Computed values

Within rev-vdW-DF2, the band of the rock of CH3 bonded to N (mixed with the antisymmetric N-C stretch of CH3 bonded to N; the 2nd highest in wavenumber of 3 such; 8 modes per cell) at the reacting site after the step Zn-O-H* + Hf(NMe2)4 → Zn-O-Hf(NMe2)3* + HNMe2 (earlier: ZnMe2 binds at O-H and loses Me as CH4, then H2O replaces the grafted group's Me with OH, releasing CH4) on α-cristobalite SiO2(101) with 4.9 single silanols per nm² (1.6 nm² cell) (remark: such values missed their lab check in r2SCAN+rVV10; the product may have lower forms) is found to have an intensity-weighted mean harmonic frequency of 1089 cm-1.